Q: What does harmonic transition-state theory on r²SCAN+rVV10//rev-vdW-DF2 give for the elementary step *TiF<sub>4</sub> → *TiF<sub>3</sub> + *F on Si-terminated C54-TiSi<sub>2</sub>(111) in the presence of 8.8 preadsorbed CH<sub>3</sub> per nm² (supercell area of 1.36 nm²) (remark: the same calculation in rev-vdW-DF2 missed its lab check on clean surfaces' barriers; the surface itself rearranges; the layer rearranges into a higher form than its reference, and a lower one may exist; may include a further rebuilding of the surface; DFT didn't follow the whole path; may be too fast, as any rise to the separated fragments isn't counted)?
A: The base-10 logarithm of the forward reaction rate constant in s⁻¹ at 200 °C is -1.5, the base-10 logarithm of the forward reaction rate constant in s⁻¹ at 300 °C is 0.6, the base-10 logarithm of the forward reaction rate constant in s⁻¹ at 400 °C is 2.1 and the decadic logarithm of the reactive sticking coefficient at 300 °C in the absence of blocking by the layer is -11.5.

Q: What does binary-encounter-Bethe (BEB) theory on G0W0 levels//ωB97X-D3(BJ) give for gaseous Ga(OH)2 (name: dihydroxogallium) (remark: this method missed its lab check)?
A: The peak electron-impact TICS is 7.32 Å².

Q: What does HSE06 give for a Ge dangling bond (backed by two Si and one Ge) with N in place of the Ge near the interface of SiO2 on relaxed Si0.25Ge0.75(001) (1.4 Å into the Si0.25Ge0.75 from interface 1) (remark: one site in one model)?
A: The net spin polarization N↑ − N↓ in charge state -1 is 1 Bohr magnetons, the shortest bond distance from the N atom, to a neighbouring Si, charge state -1 is 1.700 angstrom, the net atomic charge on the N atom from IAO population analysis, charge state -1 is -1.03 e and the Hirshfeld spin moment of the Ge atom carrying the most spin, charge state -1 is 0.35 Bohr magnetons.

Q: What does LAK on r²SCAN geometries give for a Ga atom (bonded to 4 O at 1.83 to 1.90 Å) in amorphous Ga-Zn oxide (Ga:Zn = 1:1) (defect-free, quenched sample 7) (remark: such values missed their lab check; a learned potential made the glass; the sign means little, as η is near 1)?
A: The nuclear quadrupole coupling constant C_Q of ⁷¹Ga is 13.3 MHz.

Q: What does r²SCAN ΔSCF give for an O atom (neighbours Zn at 1.89 Å (which has 4 O), In at 2.09 Å (5 O), In at 2.12 Å (5 O); 2.6 Å from the defect) at interstitial H (charge -1; as H on metal; nearest metals In at 1.9 Å, In at 2.0 Å, Zn at 2.7 Å, Ga at 2.9 Å and In at 3.4 Å) in amorphous In-Ga-Zn oxide (In:Ga:Zn = 3:1:1) (remark: not checked against measurements; a learned potential made the glass; usually not the lowest form at this charge; without the cell's charged background, about 0.2 eV higher per unit of positive charge)?
A: The O 1s BE shift vs. mean O BE of the defect-free film is -1.15 eV.

Task: estimate the RPBE result for the Ag(111) surface under 1.5% biaxial tension.
Answer: WF 4.19 eV

Q: What does optB88-vdW//rev-vdW-DF2 give for the reaction Ru(dmpd)2* → Ru(dmpd)* + dmpd* on Ru(0001) precovered with 7.5 O per nm² (1.59 nm² cell, dmpd: 2,4-dimethylpentadienyl) (remark: the same calculation in rev-vdW-DF2 missed its lab check on clean surfaces' barriers; the barrier may be far too high, as the path may not begin at the reactant's lowest pose; any barrier to entering the layer is left out; DFT didn't follow the whole path; the saddle is mainly another motion than the bond's breaking)?
A: The transition-state energy relative to the gas-phase reactant is -0.33 eV.

Q: What does r²SCAN give for interstitial Sn (Sn<sub>i</sub>) in hafnium carbide (HfC) in Fm-3m, No. 225 (remark: not checked against measurements; it pushes an atom of C off its site)?
A: The Sn defect formation energy (reference: elemental bulk Sn) is 10.19 eV.

Task: estimate the RPBE//r²SCAN+rVV10 result for the etch step *OH + *OH → *O + H2O(g) (H2O forming from OH and a neighbouring OH; once the site has reacted with 2 HF) on bare hexagonal La<sub>2</sub>O<sub>3</sub>(0001) (cell area 1.20 nm²) (remark: not checked against measurements; other bonds change too).
Answer: desorption energy E<sub>des</sub> of the volatile product 0.36 eV

Q: What does optB88-vdW//rev-vdW-DF2 give for CF2O adsorbed on Ir(100) (remark: the same calculation in rev-vdW-DF2 missed its lab check)?
A: The adsorbate binding energy (negative = attractive) is -0.69 eV and the E<sub>f</sub> (vs. H<sub>2</sub>O(g), CH<sub>4</sub>(g), HF(g), H<sub>2</sub>(g)) is 1.99 eV.

Q: What does r²SCAN+rVV10 give for the removal of one surface atom as TaCl3(g) on Cl adsorbed on clean Ta(110), coverage 9.8 nm⁻² (0.92 nm² supercell) (remark: not checked against measurements; an upper bound)?
A: The ΔE<sub>removal</sub> at the most favorable site found, with any ligands drawn from the surface is 7.38 eV.

Task: estimate the r²SCAN+rVV10 result for a single Ti adatom on monolayer h-BN (remark: this method missed its lab check on barriers).
Answer: E<sub>d</sub> (hopping, easiest direction) 0.193 eV

Q: What does PBEsol give for the band of the Ga-O stretch of OH bonded to Ga (one mode per cell) at the reacting site after the step O-H* + O-ZnEt* → (O)2Zn* + C2H6 (earlier: ZnEt2 binds at O-H and loses Et as C2H6) on amorphous InGaZnO<sub>4</sub> slab bearing 6.9 OH per square nanometer of surface (1.2 nm² surface cell) (remark: one small patch, and a learned potential made the glass; the product may have lower forms)?
A: The d<sub>avg</sub> of the bonds involved in the stretching mode is 1.827 angstrom.

Task: estimate the HSE06 result for the P–B complex (P<sub>Si</sub>–B<sub>Si</sub>) in hafnon (hafnium silicate) (charge -1, spin 1/2, about C1 symmetry, nucleus: B with 4 O at 1.50 to 1.51 Å, part of the defect, 3.79 Å from the atom with the most spin) (remark: this charge is never the stable one; in a test radical the isotropic part was over 25% off the all-electron value).
Answer: a<sub>iso</sub>(¹¹B) -0.06 MHz and A<sub>dip</sub>(¹¹B) (A∥ = A<sub>iso</sub> + 2A_dip) 0.30 MHz

Task: estimate the LDA result for Mn substituting for Cu at the Σ5 (310)[001] symmetric tilt grain boundary in θ-CuAl2 (solute coverage of 1.1 nm⁻²) (remark: may include another fault beside the boundary; the solute's site lies off the boundary plane; the functionals differ on the solute's moment).
Answer: moment on the Mn solute atom 1.26 Bohr magnetons

Task: estimate the PBE0-D3(BJ)//ωB97X-D3(BJ) result for gaseous Ni(CO)3(CNMe) (name: tricarbonyl(methyl isocyanide)nickel) (remark: not checked against measurements).
Answer: VDE (anion optimizes to a loose complex of fragments) 1.72 eV

Q: What does ωB97M-V/SMD//B3LYP-D4 give for the aqueous cleavage of the Hf-O bond of Hf(OH)3-OY(OH)2(H2O) (a cluster model of doped or mixed HfO2) by water (hydrolyzed in pure water, 3 more waters included explicitly) (remark: this method missed its lab check; includes the metal's uptake of water; the metal may hold too few waters; forms with a further bridge, which can be much lower, were left out)?
A: The free energy change from the separate reactants to the Hf-O bond-breaking transition state at 25 °C is -68.5 kJ mol⁻¹ and the Gibbs free energy of the product complex relative to the separated reactants at 25 °C is -81.7 kJ mol⁻¹.

Task: estimate the PBEsol ΔSCF on r²SCAN+rVV10 geometries result for a C atom (bonded to H and 3 F) of intact adsorbed CHF3 on fluorinated monoclinic HfO2(-111), with 18.3 F per nm² (coverage 0.76 per nm²) (remark: its lab check passed, but had no case like this; the surface is metastable, as it has a lower form).
Answer: BE(C 1s) relative to E<sub>vac</sub> of the surface prior to adsorption (single-line experimental calibration) 298.47 eV

Q: What does PBEsol give for the band of the Si-O stretch of O bonded to Hf and Si (mixed with the Hf-O stretch of O bonded to Hf and Si; one mode per cell) at the reacting site after the step O-Hf(OMe)3* + H2O → O-Hf(OH)(OMe)2* + MeOH (earlier: Hf(OMe)4 monomer binds at O-H and loses OMe as MeOH) on SiO<sub>2</sub>(101) (α-cristobalite, 4.9 single silanols/nm²) (1.6 nm² surface cell) (remark: not checked against measurements; the product may have lower forms)?
A: The infrared intensity per cell for polarization perpendicular to the surface is 380 km/mol.

Task: estimate the r²SCAN with semicore states result for the 24 Zn atoms in amorphous Ga-Zn oxide (Ga:Zn = 2:1) (defect-free, quenched sample 6) (remark: such values missed their lab check; a learned potential made the glass).
Answer: average magnitude of the ⁶⁷Zn quadrupole coupling constant C_Q over all Zn atoms 25.8 MHz, mean absolute value of C_Q (e²qQ/h) for ⁶⁷Zn in the 20 ZnO4 polyhedra 24.2 MHz and mean absolute value of C_Q (e²qQ/h) for ⁶⁷Zn in the 3 ZnO5 polyhedra 24.0 MHz

Q: What does rev-vdW-DF2 give for inward migration of F at the mixed Mo/Si-terminated (110) surface of tetragonal MoSi<sub>2</sub> (the most weakly bound atom of an adsorbed layer of 9.3 F atoms/nm² (5 per cell), with the others left on the surface, from its most stable site on the surface to that 2.15 to 4.3 Å deep) (remark: not checked against measurements; metastable, as a structure with a displaced host atom lies lower; a lower route may have been missed; the saddle leads to a state with another adatom moved; not the effective barrier, as the route passes a lower minimum that would trap the atom)?
A: The energy of the saddle point relative to the starting site, without zero-point energy is 4.57 eV.

Task: estimate the rev-vdW-DF2 result for the band of the symmetric Mo-C stretch of C bonded to Co, three Mo and O (mixed with the skeletal bend at C bonded to Co, three Mo and O; one mode per cell) at the reacting site after the step CoCp(CO)2 → Co(C5H5)(CO)* + CO* on adsorbate-free Mo(110) (1.1 nm² surface cell) (remark: such values missed their lab check in r2SCAN+rVV10; the product may have lower forms).
Answer: band position (harmonic approximation) 588 cm^-1

Task: estimate the RPBE on r²SCAN geometries result for Si diffusing by the vacancy mechanism in AlTa<sub>2</sub>C in P6<sub>3</sub>/mmc, No. 194 (occupying the Al lattice site, associated with a missing Al atom) (remark: the same calculation in r2SCAN missed its lab check).
Answer: Q at fixed vacancy concentration 0.52 eV

Q: What does r²SCAN on r²SCAN+rVV10 geometries give for the reaction Si-N + H2 → Si-H + H-N of one molecule with one Si-N bond in amorphous phase of Si<sub>4</sub>O<sub>5</sub>N<sub>2</sub> (one site selected as typical, initial bond length 1.73 Å, attacked Si linked to 2 O and 2 N, leaving-group N to 3 Si at 131° and 131° to the bond being broken) (remark: not checked against measurements; a learned potential made the glass)?
A: The energy of the pre-reaction complex relative to the gas-phase molecule and the bare glass is -0.03 eV.